Formula, Case, Theory, Smallest chlorine–silicon–oxygen angle [deg], Largest Cl–Si–O bond angle [deg], θ_O-Si-O [deg]
gaseous SiCl3(hfac), name: trichloro(hexafluoroacetylacetonato)silane, ωB97X-D3(BJ), 75, 172, 65